Sn4Te3S (P2/c) | r²SCAN+rVV10 | ρ_calc 6.05 g/cm³ | energy above the convex hull of competing phases 47 meV atom⁻¹ | cohesive energy 3.35 eV/atom
DyNi4In6 (I-42m) | r²SCAN | V/N 19.0 Å3/atom
Mg2CdO3 (Immm) | HSE | net magnetic moment μ 0.00 μB per atom
LuScRu2(111) surface (Fm-3m) | r²SCAN | surface formation energy 2.06 J/m^2
TlF3 (Pnma) | r²SCAN | energy of the self-trapped hole level above the valence band maximum 2.95 eV | self-trapping energy for holes 1.221 eV
Cd3Te2S (Fdd2) | r²SCAN+rVV10 | bulk modulus B0 48 GPa
2H-AgGaO2(21-30) surface | r²SCAN+U+rVV10 | surface formation energy 1.28 J/m^2
NbMoSi4 (P2) | r²SCAN | shear modulus μ 159 GPa | E 377 GPa
CuScTeS (P3m1) | r²SCAN+rVV10 | net magnetic moment μ 0.00 μB per atom
LiBe4P3 (R-3m) | r²SCAN | bulk modulus B0 73 GPa
rock-salt LaTe (Fm-3m) | DFT-LDA | bulk modulus B0 66 GPa; vs experimental value: bulk modulus 60.6 GPa
MnCo2 (P-3m1), He interstitial (He_{i}) | r²SCAN | binding energy of a single interstitial He atom -4.45 eV | volume change on inserting one He atom 9.2 Å^3 | He-induced change in net cell magnetic moment (one atom added) 0.65 μB